DFT results

Cs2RbH3 in P-3m1, element: H by r2SCAN, harmonic => RMS displacement of H along one axis at 298 K (r2SCAN) 0.229 Å